First-principles data

vdW-DF-cx predicts that IrLa$_{4}$O$_{7}$ in C2/m, no. 12 has an electronic DOS in a window of about ±0.4 eV centered on the Fermi energy of 0.237 states/eV per atom.

GGA-PBEsol gives an Au$_\text{Cu}$ center (next to 5 In and 9 Ni) in In$_{4}$Cu$_{3}$Ni$_{5}$ in P3m1, no. 156 (1 out of 9) an electronic DOS in a window of about ±0.4 eV centered on the Fermi energy of 0.567 states/eV per atom.

rSCAN predicts that CoNi2Si3 in P21/m has an electronic DOS in a window of about ±0.4 eV centered on the Fermi energy of 0.245 states/eV per atom.

r²SCAN predicts that Zr$_{3}$HfP$_{4}$ in Pm-3m, no. 221 has an electronic DOS in a window of about ±0.4 eV centered on the Fermi energy of 0.440 states/eV per atom.

HSE predicts that a Br$_\text{S}$ center (site 2 of 3) in Hf$_{4}$MgS$_{8}$ in C2/m, no. 12 (1 out of 16) has an electronic DOS in a window of about ±0.4 eV centered on the Fermi energy of 0.278 states/eV per atom.

GGA-PBEsol predicts that InAu$_{2}$PdCo in P3m1, no. 156 has an electronic DOS in a window of about ±0.4 eV centered on the Fermi energy of 0.948 states/eV per atom and a maximum local spin moment of 1.887 μ_B.

DFT-LDA gives a neutral V$_\text{Ti}$ center in Ti$_{2}$MgC in P6$_{3}$/mmc, no. 194 (supercell of 32 atoms) an electronic DOS in a window of about ±0.4 eV centered on the Fermi energy of 0.801 states/eV per atom.

r2SCAN+SOC gives a Ti$_\text{Ta}$ center (site 1 of 2) in AlTa$_{4}$B$_{10}$ in P6/mmm, no. 191 (25% Ti substitution) an electronic DOS in a window of about ±0.4 eV centered on the Fermi energy of 0.203 states/eV per atom.

MGGAC predicts that Ga$_{3}$PdSr$_{2}$ in P-6m2, no. 187 has an electronic DOS in a window of about ±0.4 eV centered on the Fermi energy of 0.550 states/eV per atom.

DFT-LDA gives In$_{3}$Te$_{2}$S$_{2}$ in P-1, no. 2 an electronic DOS in a window of about ±0.4 eV centered on the Fermi energy of 0.266 states/eV per atom.

HSE12 gives Y$_{6}$C$_{2}$PS$_{3}$ in C2/m, no. 12 an electronic DOS in a window of about ±0.4 eV centered on the Fermi energy of 0.141 states/eV per atom.

optB88-vdW predicts that NiV$_{2}$Ta in Ama2, no. 40 has an electronic DOS in a window of about ±0.4 eV centered on the Fermi energy of 1.280 states/eV per atom.

r²SCAN gives a neutral V$_\text{O}$ center in Sc$_{8}$C$_{3}$O in R-3m, no. 166 (supercell of 48 atoms) an electronic DOS in a window of about ±0.4 eV centered on the Fermi energy of 0.644 states/eV per atom.

r²SCAN predicts that a Sr$_\text{Ba}$ center in Sn$_{2}$IrRhBa in I-4m2, no. 119 (1 out of 5) has an electronic DOS in a window of about ±0.4 eV centered on the Fermi energy of 0.411 states/eV per atom.

r²SCAN predicts that a Cd$_\text{Ti}$ center in α-Ti in P6$_{3}$/mmc, no. 194 (1 out of 36) has an electronic DOS in a window of about ±0.4 eV centered on the Fermi energy of 1.132 states/eV per atom.

GGA-PBEsol predicts that a neutral C interstitial in SrAg2Zn in R-3m (32-atom cell) has an electronic DOS in a window of about ±0.4 eV centered on the Fermi energy of 0.446 states/eV per atom.